Calculations on HfSi2P4 (R3m, No. 160) with r2SCAN yield a total magnetic moment per atom of 0.0 μB per atom.
With r2SCAN, we obtain for Zn19S18 (P-4m2, No. 115) a total magnetic moment per atom of 0.0 μB per atom.
With r2SCAN, we obtain for LiGaO2 (I41/amd, No. 141) a total magnetic moment per atom of 0.0 μB per atom.
Calculations on CuAl2 (Fddd, No. 70) with r2SCAN yield a total magnetic moment per atom of 0.0 μB per atom.
Calculations on ScTe (P42/mcm, No. 132) with r²SCAN+rVV10 yield a total magnetic moment per atom of 0.0 μB per atom.
Calculations on KNi2AlGe (P4/nmm, No. 129) with r²SCAN+rVV10 yield a total magnetic moment per atom of 0.0 μB per atom.
With PBEsol, we obtain for Sc6Ti21C26 (Fm-3m, No. 225) (remark: the magnetic order is undecided) a total magnetic moment per atom of 0.0 μB per atom.
Calculations on Cs4KCuO3 (Immm) with r2SCAN yield a total magnetic moment per atom of 0.0 μB per atom.
With r²SCAN+rVV10, we obtain for SrCa2F6 (P-3m1, No. 164) a total magnetic moment per atom of 0.0 μB per atom.
Calculations on KMo2O5 (P2/m, No. 10) with r2SCAN yield a total magnetic moment per atom of 0.0 μB per atom.
With r2SCAN, we obtain for PrRhSi (P4/nmm, No. 129) (remark: 4f moments left out) a total magnetic moment per atom of 0.0 μB per atom.
With r2SCAN, we obtain for Cs2MgSi4Te8 (I-42m, No. 121) a total magnetic moment per atom of 0.0 μB per atom.